Task: estimate the LDA (VWN) result for L12-ordered Fe3Pt (+2.4% (110) biaxial strain).
Answer: mean density of states in a window of roughly ±0.2 eV centred on E_F 1.191 states/eV per atom, average Fermi velocity 2.917 10⁵ m/s, spin polarisation near the Fermi level -54.45 % and largest atomic spin magnetic moment 2.694 Bohr magnetons
When unstrained Fe3Pt (ordered fcc, Pm-3m) is measured, the ordered moment is 2.7 μB (for Fe).

Q: What does HSE03 give for cubic Sc4PSe3 (Pm-3m) (-1% (111) biaxial strain) (remark: doubtful)?
A: The mean density of states in a window of roughly ±0.2 eV centred on E_F is 0.482 states/eV per atom.

Q: What does OFR2 give for cubic CuPd2In (Fm-3m) (using the HfPd2In cell parameters)?
A: The mean density of states in a window of roughly ±0.2 eV centred on E_F is 0.446 states/eV per atom and the average Fermi velocity is 7.636 10⁵ m/s.

Q: What does optB88-vdW give for monoclinic NbAu (P21/m)?
A: The mean density of states in a window of roughly ±0.2 eV centred on E_F is 0.817 states/eV per atom and the average Fermi velocity is 5.062 10⁵ m/s.

Task: estimate the PBEsol result for orthorhombic Ca2CuO3 (Immm) (+2% (100) biaxial strain, out-of-plane dimension fixed).
Answer: mean density of states in a window of roughly ±0.2 eV centred on E_F 0.120 states/eV per atom, strain energy 11.33 meV atom⁻¹ and mean in-plane stress (negative in compression) 7.068 GPa

Task: estimate the PBEsol+SOC result for rhombohedral RuPt (R-3m).
Answer: mean density of states in a window of roughly ±0.2 eV centred on E_F 0.983 states/eV per atom

Task: estimate the HSEsol result for tetragonal NbAu4 (I4/m) (under uniaxial strain of -1.6% in the [001] direction).
Answer: mean density of states in a window of roughly ±0.2 eV centred on E_F 0.629 states/eV per atom, strain energy 1.761 meV atom⁻¹ and uniaxial stress (+ tensile, − compressive) -1.891 GPa

Task: estimate the WC result for tetragonal InGa2Zn (P4/mmm) (using the InGa2Sn cell parameters).
Answer: mean density of states in a window of roughly ±0.2 eV centred on E_F 0.471 states/eV per atom